Computed values

Q: What does r2SCAN+rVV10 give for the Si2CN4(100) [Aea2]/Co(10-11) [P6_3/mmc] interface, which rearranged (remark: an idealized interface; this method failed its lab check)?
A: The ion-relaxed inverse interfacial capacitance Ci⁻¹ is -1.7 m²/F and the relaxed-ion equivalent oxide thickness change ΔEOT is -0.6 angstrom.

Q: What does r2SCAN+rVV10 give for I41/amd TiO2(112) on monolayer MoS2 (remark: it rests on a soft mode; an idealized interface; this method failed its lab check)?
A: The ion-relaxed inverse interfacial capacitance Ci⁻¹ is 13.9 m²/F and the relaxed-ion equivalent oxide thickness change ΔEOT is 4.8 angstrom.